Computed values

We ran HSE06 on r2SCAN+rVV10 geometries on γ-InSe (R3m) with P on 6.25% of the Se sites (1.1×10²¹ cm⁻³) (bulk layered crystal, periodic array of neutral dopants, site beside 3 In (in its layer's lower half, along z), at the undoped r2SCAN+rVV10 lattice, site symmetry 3m, no spin-orbit coupling) (remark: not checked against measurements; another form is close in energy, and other methods may prefer it) and found that its depth of the Fermi level below the VBM (pristine host, same hole density, compensating jellium) is 0.509 eV.
When antisite Zn on the Ga sublattice neighboring a Hf-on-In substitution in IGZO (P2/m) (Ga and Zn ordered in rows, charge +1, spin 1/2, on the In site with 6 O at a mean 2.19 Å, about Cs symmetry, nucleus: Zn with 5 O at 1.96 to 2.20 Å, 2.05 Å from the atom with the most spin, mean of 2 alike) is calculated with DFT-HSE06, the ⁶⁷Zn quadrupolar coupling constant C$_{Q}$ is 17.3 MHz, the quadrupolar asymmetry parameter η$_{Q}$ is 0.38, the spin density integrated over the atom's Voronoi cell is -0.003 electrons, the s-orbital spin population in the atom's PAW sphere is -0.003 electrons, the PAW-sphere p spin population of the atom is -0.005 electrons and the atomic d spin population ρ$_{d}$ (PAW sphere) is 0.005 electrons.
When a Ti-on-In substitution neighboring a C-on-O substitution in bixbyite indium oxide (charge +1, C1 symmetry, atom: the defect's C, with 1 O, 1 Ti and 2 In as neighbours) is calculated with DFT-r2SCAN, the single-atom spring constant k$_{max}$ along the stiffest direction with all other atoms clamped is 24.2 eV/Å², the on-site force constant along the intermediate principal axis (all other atoms fixed) is 12.9 eV/Å² and the on-site IFC (softest axis, other atoms fixed) is 8.91 eV/Å².
We ran rev-vdW-DF2 on the band of the scissor of NH2 bonded to two Mo (2 modes per cell) at the reacting site after the step N2H4 → NH2* + NH2* (N2H4 dissociates at its N-N bond) on pristine Mo(110) (1.1 nm² cell) (remark: such values missed their lab check in r2SCAN+rVV10; the product may have lower forms) and found that its intensity-weighted band centre (harmonic) is 1487 cm-1.
When Ge_As at the Ga core of the 90° Shockley partial dislocation in gallium arsenide (F$\bar{4}$3m) (Burgers vector 1/6⟨112⟩, line along ⟨110⟩, glide plane (111), core structure: glide set, with the double-period reconstruction, one defect per 16.0 Å of line) is calculated with DFT-r2SCAN, the nearest-neighbor distance of Ge at the dislocation core, charge state +1 is 2.40 angstrom, the Löwdin charge on Ge at the dislocation core in charge state +1 is -0.10 e, the lowest-energy site to core center distance (q = +1) is 0.4 angstrom and the excess Voronoi cell volume in the defect-free core at its preferred segregation site (charge state +1) is 2.2 %.
We ran ωB97M-V/C-PCM//B3LYP-D4 on Ge–Si bond oxidation by aqueous H$_{2}$O$_{2}$/HF in the GeH$_{2}$(OH)-SiH$_{3}$ cluster model of SiGe (3 further explicit waters, etchant at 1 mol/L, its parts already together, multistep oxidation) (remark: this method missed its lab check; no saddle was found, so a constrained structure stands in for it) and found that its free energy of the Si–F bond-forming transition state TS1 relative to the isolated reactants at 25 °C is 85.8 kJ mol⁻¹.
When a Ga atom (bonded to 5 O at 1.84 to 1.98 Å) in amorphous Ga2O3 (defect-free, quenched sample 7) is calculated with DFT-r2SCAN (remark: such values missed their lab check; a learned potential made the glass), the ⁷¹Ga quadrupolar coupling constant C_Q is -16.8 MHz and the η$_{Q}$ is 0.36.
When an As dangling bond (backed by three Ga) with added OH near the interface of HfO2 on GaAs(110) (1.1 Å into the GaAs from interface 2, the lower (110) face of GaAs against HfO2) is calculated with DFT-r2SCAN (remark: one site in one model; the site was built around H, so may be tight; a lower structure may be missing; the passivant doesn't stay bonded at the defect; the defect moves or rebonds away from this site; its depth differs with its charge; not checked against measurements), the passivation reaction energy (negative = exothermic) with O$_{2}$ and H$_{2}$ molecules as reservoirs, E$_{F}$ at mid-gap of GaAs is -3.69 eV and the passivation ΔE (exothermic negative) for reaction with H$_{2}$O giving off 1/2 H$_{2}$, Fermi level at gap center of GaAs is -1.20 eV.